Simulation summary

HISS gives interstitial O in the SiO2/Si(110) interface region (1.7 Å into Si from interface 1, 2 Si bonds at q = 0, 2 Si bonds at q = -2) (remark: one site in one model; shallow levels aren't counted; the defect moves or rebonds away from this site) a stable charge across the gap of Si of 0.00 e. HISS gives an N vacancy with added H near the Si2N2O/Si(001) interface (d_int = 0.2 Å (in Si, from interface #1)) (remark: one site in one model; shallow levels aren't counted; the defect moves or rebonds away from this site; includes a wider rearrangement of the stack) a stable charge across the gap of Si of 0.00 e. r2SCAN predicts that an O vacancy near the interface of HfO2/SiO2 on Si(001) (model 2) (interface 3, second contact of SiO2 with HfO2, 1.0 Å into a-SiO2, site coordinated by 2 Si) (remark: one site in one model; shallow levels aren't counted) has a stable charge across the gap of Si of 0.00 e. HSE06 predicts that interstitial Si near the interface of Si4O5N2 on Si(001) (1.6 Å into the Si from interface 1, bonded to 1 N + 1 O + 1 Si at charge +2, bonded to 2 Si at charge -1) (remark: one site in one model; shallow levels aren't counted; the defect moves or rebonds away from this site) has a stable charge across the gap of Si of 0.00 e.